Simulation summary

Formula; Space group; Case; Method; Remark; Result
SiCl2I2 adsorbed on Si/Ti-terminated C54-TiSi2(131) (axes a < b < c); -; -; RPBE//rev-vdW-DF2; "the same calculation in rev-vdW-DF2 missed its lab check on binding energies; an adsorbate has partly split; some starts fell apart, so it may be short-lived"; "free energy of adsorption with harmonic vibrational contributions at 200 °C and 10 Pa 0.30 eV; free energy of adsorption with harmonic vibrational contributions at 300 °C and 10 Pa 0.56 eV; free energy of adsorption with harmonic vibrational contributions at 400 °C and 10 Pa 0.82 eV"
V_O near the a-HfO2/a-InGaZnO4 interface; -; 0.0 Å into the amorphous HfO2 from interface 1, total charge +1, reaction: H in the O vacancy → the vacancy + H on a nearby anion; HISS; "one path at one site in one model; an end point may not be fully relaxed; may include a change elsewhere in the stack; more than one step, with one saddle converged; not checked against measurements"; activation energy for the reverse reaction, Ea,r 1.46 eV
elementary step Ti(CH3CH(CH3)O)_ad → Ti_ad + CH3CH(CH3)O_ad on aluminum-terminated Al3Ti(110); -; -; harmonic transition-state theory on RPBE//rev-vdW-DF2; the program warned about an electronic state; "log10 k_fwd (s⁻¹) at 200 °C -1.4; log10 k_fwd (s⁻¹) at 300 °C 1.0; log10 k_fwd (s⁻¹) at 400 °C 2.7; log10(k_rev/s⁻¹) at 300 °C, per site at unit coverages 9.9"
c-Si; -; substitutional Ag atom, charge -1, spin 1, about C3v symmetry, nucleus: Ag with 4 Si at 2.41 to 2.46 Å, part of the defect and with the most spin; DD-PBE0 on HSE06 geometries; the ground state is unsure; net unpaired spin inside the atomic Voronoi polyhedron 0.304 electrons
tetragonal P4mm BaTiO3(001) ferroelectric capacitor with Au(001) electrodes under short-circuit boundary conditions; -; 16 cation planes thick, ending in TiO2 below and BaO above, fcc Au strained to fit the film, abrupt single-domain model, polarized toward the top interface, reached by spontaneous reversal from the opposite polarity; TASK on r²SCAN+rVV10 geometries; "the same calculation in HSE06 missed its lab check; sensitive to the k-mesh; a band edge is near the Fermi level in r2SCAN+rVV10, so carriers may spill into the film"; "electron barrier height for polarization directed away from the interface 0.33 eV; electron Schottky barrier height with polarization pointing toward the interface 0.50 eV; hole barrier Φh at the interface with negative bound polarization charge 2.30 eV; hole Schottky barrier height with polarization pointing toward the interface 2.13 eV"
dissociation of adsorbed C2H5 into adsorbed CH3CH and H on Rh(211); -; -; rev-vdW-DF2; not checked against measurements; reaction energy at infinite separation of the adsorbed species -0.20 eV
Ag; Fm-3m; F migration by the interstitial mechanism; RPBE + harmonic transition-state theory on rescaled r²SCAN geometries and vibrations; "not checked against measurements; most of the impurity would be trapped at vacancies, so a measured diffusivity would be lower"; "log₁₀ D (D in m²/s) at 100 °C -9.3; log₁₀ D (D in m²/s) at 400 °C -8.0; log₁₀ D (D in m²/s) at 800 °C -7.4; activation energy for diffusion from the Arrhenius slope at 400 °C 0.21 eV; log10 D0 (D0 in m²/s, T = 400 °C) -6.4"
the gas-phase reaction GaMe2(OAc) → GaMe2 + OAc; -; -; a collision-limit estimate on PBE0-D3(BJ); not checked against measurements; "log10 k∞ (s⁻¹), upper bound, 200 °C -31.7; log10 k∞ (s⁻¹), upper bound, 300 °C -22.8; log10 k∞ (s⁻¹), upper bound, 400 °C -16.5"
ZnGaInO4; P2/m, No. 10; zinc divacancy, with its cations ordered, in its lowest form at each charge; DD-r²SCAN; "the supercell may bias an open shell's anisotropy; not checked against measurements"; "change in formation energy per unit tensile biaxial strain in the (001) plane for charge state -1 with the Fermi level at the valence band maximum -198 meV/%; strain derivative of the defect formation energy under uniaxial tension along [100], charge state -1, Fermi level at the VBM -57 meV/%"
AlSb; F-43m, No. 216; B-on-Al substitution, neutral, 1e20 defects/cm³; PBEsol (partly with r²SCAN force constants) + T-matrix and Boltzmann transport; the same calculation in r2SCAN missed its lab check; "mode-averaged phonon-defect scattering rate at ν = 0.5 THz 0.033 ns⁻¹; mode-averaged phonon-defect scattering rate at ν = 1 THz 0.83 ns⁻¹; mode-averaged phonon-defect scattering rate at ν = 1.5 THz 16 ns⁻¹; mode-averaged phonon-defect scattering rate at ν = 2 THz 67 ns⁻¹; mode-averaged phonon-defect scattering rate at ν = 3 THz 72 ns⁻¹"
amorphous SiO2 with an OH coverage of 4.1 nm⁻²; -; etch step (*O)2SiF2 + HF(g) + NH3(g) → (*O)SiF3 + *OH + NH3(g) (HF breaking the Si-O back bond, with NH3 as the proton's relay), at a site where one Si atom starts bonded to F at 1.58, F at 1.58, O at 1.59, O at 1.61 Å, 1.45 nm² cell; r²SCAN+rVV10; "one patch of a glass that a learned potential made; one site of one small amorphous model; the reference surface relaxed to a lower form; the saddle covers only a later part of the step; the surface is metastable, as it has a lower form"; "r(Si-F) at the TS, bond formed 1.59 angstrom; r(N-H) at the TS, bond formed 1.01 angstrom; r(O-H) at the TS, bond formed 1.09 angstrom; F-H separation at the saddle point (bond broken in the reaction) 3.33 angstrom; N-H separation at the saddle point (bond broken in the reaction) 1.46 angstrom; Si-O separation at the saddle point (bond broken in the reaction) 2.33 angstrom"
otherwise clean Si(001)-2×1, with its top layer of Ge; -; "reaction SiHCl2* → SiCl2* + H* (decomposition of an adsorbed fragment; the group's H moves to a surface Ge atom that is two bonds from its site, and its Si atom bonds to a surface Ge atom that is three or more bonds from its site) at the two atoms of one dimer (Ge-SiHCl2 and Ge-H), 2.36 nm² cell"; RPBE//r²SCAN+rVV10; "r2SCAN+rVV10 missed its lab check on barriers; a bare dimer is flat rather than buckled in some state; a lower path may exist; a spin crossing wasn't calculated; its electronic state is in doubt"; "reaction barrier 1.67 eV; reverse barrier from an intermediate 0.32 eV"